Crystal	Space group	Functional	Result
CsRb2V3F12 (cesium rubidium vanadium fluoride)	P-1	r2SCAN+U	hole band mass in a direction inclined at 16° to [100] 38 m0
PdPtSn2 intermetallic	P2_1/m	r²SCAN	σ_abs/V for a small spherical nanoparticle in water at λ = 400–700 nm 16 μm²/μm³; σ_abs/V for a small spherical nanoparticle in water at λ = 700–1350 nm 3.9 μm²/μm³
Rb2NaUS4 (rubidium sodium uranium sulfide)	P2/m	r2SCAN+rVV10	volume per atom 27.3 Å³ per atom
ScHfWO6	P42nm	r2SCAN+U	W–O nearest-neighbor distance 1.93 Å; Hf–O nearest-neighbor distance 2.06 Å; Sc–O nearest-neighbor distance 2.07 Å